{"compound": "GaInN3Sc", "space_group": "P3m1", "method": "DFT-PBEsol", "lowest optical phonon at the zone centre (negative if imaginary) [cm⁻¹]": 110.2, "mean electronic relative permittivity": 9.442, "long-wavelength refractive index (mean over directions)": 3.073}